Mg5 Zn3 (P63/mcm) was studied in HISS, where its density of states within about 0.4 eV of the Fermi level equals 0.287 states/eV per atom. A 2D sheet of Nb2 S8 Sn1 Ti1 (Cm) (thickness of 2 layers) was studied in DFT-r2SCAN, where its calculated band gap equals 0.00 eV.